Calculated properties

compound, case, method, remark, result
aqueous cleavage of the Si-F bond of Si(OSiH3)3-F (a cluster model of fluorinated SiO2) by OH⁻, "extra explicit waters: 3, etchant: 1 M, mechanism: associative", ωB97M-V/SMD//B3LYP-D4, "this method missed its lab check; the change with temperature is unreliable; rough, as its top isn't a saddle", per-bond log10 TST rate (rate in s⁻¹) for 1 M etchant at T = 80 °C 5.2
indium gallium zinc oxide, "O recoil, layered structure with Ga/Zn ordering, lattice parameters b < a < c, bonded to 1 Ga and 3 In, 182-atom cell, 0 K, knock-on direction roughly 3° off [-100], 28° away from the nearest bond direction, path passing 1.1 Å from the In atom 2.0 Å ahead, one trajectory after a 22.6 eV recoil", r2SCAN molecular dynamics, -, distance between the initial and final positions of the primary knock-on atom (PKA) 2.0 Å
"CF2 adsorbed on GaAs(110), with one OH on each top Ga and one H on each top As", "coverage 0.74 per nm², reacted: CHOF2 (with OH from the surface, on Ga)", rev-vdW-DF2//r2SCAN+rVV10, "not checked against measurements; the surface is metastable, as it has a lower form; other products may be lower", reactive adsorption energy from the gas (negative if exothermic) -2.27 eV
rock-salt MgO with 2 B for Mg and 1 Mg vacancy in 16 formula units, "lowest arrangement found, stress-free, space group Fmm2, pseudocubic axes a ≤ b ≤ c, single domain at 0 K and fixed strain", r2SCAN+rVV10 with PBEsol's Born charges and ε∞, "this method missed its lab check; r2SCAN+rVV10 misses the rise in permittivity seen in real (Be,Mg)O films", directionally averaged static relative permittivity εr 9.35; static dielectric tensor component εaa 8.38; static permittivity εb 8.38; static k value in the c direction 11.3
"amorphous multicomponent oxide with In, Ga and Zn cations in a mole ratio of 2:2:1", "O atom (neighbours Ga at 1.84 Å (which has 4 O), Zn at 1.92 Å (4 O), In at 2.20 Å (6 O)), quenched sample no. 7, free of defects, convolved with a 1 eV broadening function, energies calibrated on the observed peak of ZnO", LAK with a full core hole on r2SCAN geometries, such values missed their lab check; a learned potential made the glass, "O K-edge absorption onset at a cross section of 0.25 Mb 531.80 eV; O K-edge XAS intensity-weighted average energy (IWAE, 528–548 eV) 538.83 eV; position of the 1st of 4 absorption peaks at the O K edge 533.5 eV; hν at the 2nd of 4 O K-edge absorption maxima 536.9 eV; hν at O K-edge XAS peak 3 of 4 539.2 eV; location of the 4th of 4 maxima in the O K-edge absorption cross-section 547.1 eV"
otherwise bare InN(10-10), "reaction H2(g) + CH3* → H* + CH4(g) (exchange with a surface group; the molecule's H atom bonds to the surface group's C atom, and the rest of the molecule stays on the surface) at a surface In atom, co-adsorbed H on an adjacent N, slab supercell with 1.61 nm² surface area per side", RPBE//r2SCAN+rVV10, not checked against measurements, "E_ads before reaction (negative = bound) 0.05 eV; reaction energy ΔE, separated reactants → separated products -0.07 eV; reaction energy from separated reactants to adsorbed products, before desorption 0.04 eV; desorption energy of the gaseous product -0.10 eV"
clean MgO(100) surface, "etch step CF3I(g) → CF3 (on 2 Mg and 1 O) + I (on 2 Mg), with the surface's Mg-O parted (CF3I breaking its C-I bond), lateral cell size: 1.41 nm²", transition-state theory on RPBE//r2SCAN+rVV10, not checked against measurements; a lower path may exist, "log10 reaction rate (s⁻¹ per free site, from gas, 1 Torr, 25 °C) -42.0; log10 reaction rate (s⁻¹ per free site, from gas, 1 Torr, 250 °C) -23.4; log10 reaction rate (s⁻¹ per free site, from gas, 1 Torr, 600 °C) -13.3"
amorphous Ga-Zn oxide (Ga:Zn = 2:1), "O atom (bonded to 3 Ga at 1.88 to 1.90 Å), defect-free, quenched sample 7", LAK on r2SCAN geometries, such values missed their lab check; a learned potential made the glass, ¹⁷O quadrupole coupling C_Q (eQV_zz/h) 5.57 MHz